Calculated properties

Formula; Symmetry; System; Functional; Remark; Result
WPCl; -; neutral antisite P on the Cl sublattice (P_{Cl}) in a sheet, supercell of 36 atoms; DFT (LDA); doubtful; net spin moment of the cell 0.000 μB
Na6Cl5Br; P2/m; neutral Na vacancy (site 3 of 4), 24-atom cell; DFT-PBE; -; "net spin moment of the cell 1.001 μB; largest spin moment on one atom 0.175 μB"
ilmenite-type calcium stannate; -; neutral Ca vacancy (V_{Ca}), supercell of 30 atoms; DFT-PBEsol; doubtful; net spin moment of the cell 2 μB
lithium nitride hydride; I4_1/a, #88; Si-on-N substitution (Si_{N}), 1 out of 10; DFT-PBEsol; -; "net spin moment of the cell 1 μB; largest spin moment on one atom 0.210 μB"
fluorite calcium fluoride; -; neutral Cu in an interstitial position (Cu_{i}), supercell of 24 atoms; optB86b-vdW; -; "net spin moment of the cell 1 μB; largest spin moment on one atom 0.343 μB"
Cd3Hg2Zn2Te7; R3m, #160; Sb-on-Te substitution (Sb_{Te}) (site 3 of 7), 14.3% Sb-doped; PBE+D3; doubtful; "net spin moment of the cell 0.108 μB; largest spin moment on one atom 0.073 μB"
ordered Si0.5Sn0.5; P3m1, #156; neutral Si vacancy (V_{Si}) (site 2 of 3), supercell of 24 atoms; DFT-PBE; -; "net spin moment of the cell 0.007 μB; largest spin moment on one atom 0.001 μB"
ordered Sc0.75In0.125Al0.125N; Pmmm, #47; neutral Sc vacancy (V_{Sc}) (site 1 of 3), supercell of 32 atoms; DFT-PBE; doubtful: the moment doesn't fit the electron count, so bands are partly filled on this k-mesh; "net spin moment of the cell 1.562 μB; largest spin moment on one atom 0.182 μB"
HfSnGe2Si2N8; P1, #1; neutral Si vacancy (V_{Si}) (site 2 of 2), supercell of 28 atoms; DFT-r2SCAN; -; net spin moment of the cell 4.001 μB
zinc-blende AlAs; F-43m; Si substituting for Al, 1 in 16; DFT (LDA); doubtful; "net spin moment of the cell 0.000 μB; largest spin moment on one atom 0.000 μB"
titanium dioxide; Pnma, #62; vanadium-on-Ti substitution, 1 out of 8; DFT-PBEsol; -; "net spin moment of the cell 1 μB; largest spin moment on one atom 0.950 μB"
Ti5CoIn2N2; I4/mmm, #139; Zr-on-Ti substitution (Zr_{Ti}) (site 2 of 2), 5% Zr-doped; DFT-HSE06; not the ground state; "net spin moment of the cell 12.61 μB; largest spin moment on one atom 1.566 μB"
ordered HfGe0.5Si0.5O4; I-4, #82; vanadium-on-Hf substitution (site 2 of 2), 1 out of 4; LDA+U; -; "net spin moment of the cell 1 μB; largest spin moment on one atom 1.074 μB"
LiBiCl6; R-3, #148; Ni-on-Li substitution (Ni_{Li}), 1 out of 4; WC; -; "net spin moment of the cell 1.072 μB; largest spin moment on one atom 0.833 μB"
Ga2BAs3; Cm, #8; neutral As vacancy (V_{As}) (next to 2 B and 2 Ga), supercell of 30 atoms; DFT (LDA); doubtful; "net spin moment of the cell 0.273 μB; largest spin moment on one atom 0.052 μB"
HfSiC2; R3m; neutral Si vacancy, 28-atom cell; DFT-PBE; doubtful; "net spin moment of the cell 0.435 μB; largest spin moment on one atom 0.071 μB"